DFT results

Formula, Space group, System, Method, Remark, Result
InAl4AsSb4, R3m, "(11-20) surface, 4.3 Å thick film", DFT (r2SCAN), -, electron affinity (EA) 3.62 eV
Sr3Al2MoO9, P-3m1, "neutral point defect Mo_Al, 45 atoms/cell", DFT (r2SCAN), doubtful, largest local magnetic moment (spin contribution) 0.731 μB
PoSbI, C2/m, "point defect Si_Sb, site fraction 1/12", vdW-DF2, doubtful: it includes the strain energy of another functional's geometry, ΔE_sub 1.21 eV
MgZn4Se4Te, Imm2, "(010) surface, 8.2 Å thick film", r2SCAN+D3(BJ)-ATM, -, electron affinity (EA) 3.57 eV
purple plague (AuAl2), -, "point defect Sn_Au, 5% Sn doping", hybrid DFT (HSE06), -, density of states within about 0.4 eV of the Fermi energy 0.252 states/eV per atom
HfAuAl, P31m, "neutral point defect Al_Hf, 27 atoms/cell", DFT (r2SCAN), -, mean radial displacement of the defect's first coordination shell (positive outward) -0.017 Å; max. displacement of host atoms 0.096 Å
Sr2SbBr, R-3m, "point defect Se_Sb, site fraction 1/7", hybrid DFT (HSE06), -, calculated largest eigenvalue gap in the neighborhood of the Fermi level 1.547 eV; calculated E_LUMO − E_HOMO 0.000 eV
Ta2Co3Au2, R-3m, "(0001) surface, 13.3 Å thick film", DFT (PBEsol), -, electron work function 5.01 eV
Mg2Cd2S3Te, R3m, -, DFT (PBEsol), -, formation energy -0.85 eV per atom
chalcopyrite CdGeP2, I-42d, "Si substituting for Cd, 1 in 10", DFT (r2SCAN), -, lattice parameter a 5.759 Å; c-axis lattice parameter 10.75 Å; mean dopant-site bond length (CN = 4) 2.299 Å; ΔV/V (per-atom volumes) -0.796 %
V3Cu, Cmmm, -, r2SCAN+D3(BJ), -, density of states within about 0.2 eV of the Fermi energy 0.858 states/eV per atom; mean magnitude of the group velocity on the Fermi surface 3.495 10⁵ m/s
YFe2Ge2, I4/mmm, "(100) surface, 5.9 Å thick film", optB88-vdW, -, density of states within about 0.2 eV of the Fermi energy 0.780 states/eV per atom; spin polarization around the Fermi energy -16.07 %; largest local magnetic moment (spin contribution) 1.868 μB
K6O2Se, P-31m, "(11-20) surface, 10.3 Å thick film", HISS+SOC, doubtful: it includes the strain energy of another functional's geometry, surface energy 0.28 J/m2
Ni2CuAl2, R3m, "(11-20) surface, 8.0 Å thick film", DFT (r2SCAN), -, surface energy 1.72 J/m2
YSbS3, P21/m, "(010) surface, 12.2 Å film", DFT (r2SCAN), -, valence band maximum below the vacuum level 5.15 eV
lutetium titanate (Lu2Ti2O7), C2/m, "neutral point defect V_Ti, 33 atoms/cell", SOGGA, -, total spin magnetic moment of the cell 4 μB; largest local magnetic moment (spin contribution) 0.724 μB
CaRhIn4, Pmma, "Pb substituting for In (next to 2 Ca, 8 In and 2 Rh), 1 in 16", v2-sregTM, -, density of states within about 0.4 eV of the Fermi energy 0.269 states/eV per atom
TaNb2MoGe8, Pm, "point defect Al_Ge (site 1 of 8), site fraction 1/16", r2SCAN+SOC, doubtful: it includes the strain energy of another functional's geometry, ΔE_sub 0.59 eV
CaSi3, I4/mmm, "point defect Sc_Ca (17-fold site), site fraction 1/16", r2SCAN+rVV10, -, ΔE_sub 0.12 eV
TaMoRh3Co3, P-6m2, -, DFT (LDA), -, density of states within about 0.4 eV of the Fermi energy 0.884 states/eV per atom; largest local magnetic moment (spin contribution) 0.001 μB
AuGaBrI3, P1, "sheet, 1 layer", TASK, -, hole conductivity effective mass (directional harmonic mean) 1.215 m0
2H-MoSSe, P6_3mc, -, rev-vdW-DF2, -, V/N 19.1 Å^3/atom
TiGa2F8, C2/m, "(010) surface, 6.9 Å thick film", DFT (PBEsol), -, valence band maximum below the vacuum level 7.67 eV
La3AuS6, P-1, -, hybrid DFT (HSE06), -, calculated electronic band gap 1.69 eV
Zr2N2O, C2/m, "(001) surface, 12.2 Å thick film", DFT (r2SCAN), -, electron affinity (EA) 3.23 eV
Fe3Ni7, C2/m, "(100) surface, 12.4 Å film", DFT (r2SCAN), -, net spin moment 1.46 μB per atom
TiTaMoIr, F-43m, "(110) surface, 4.4 Å thick film", r2SCAN+SOC, -, surface energy 2.72 J/m2
ScPd2In7, I4/mmm, "(100) surface, 6.8 Å thick film", DFT (LDA), -, density of states within about 0.2 eV of the Fermi energy 0.651 states/eV per atom
BaCoRhGe2, I-4m2, "(100) surface, 8.1 Å film", optPBE-vdW, -, electron work function 3.64 eV
Cd2ZnS3, P6_3mc, "(10-10) surface, 10.4 Å thick film", hybrid DFT (HSE06), -, electron affinity (EA) 3.88 eV
BaAg2Zn2, Fmmm, -, HISS, -, V/N 24.0 Å^3/atom
HfCoNiIn, F-43m, "(110) surface, 4.4 Å film", DFT (PBEsol), -, average distance from each atom to its closest neighbor 2.466 Å; geometric slab thickness excluding atomic radii 2.612 Å; smallest interatomic separation 2.376 Å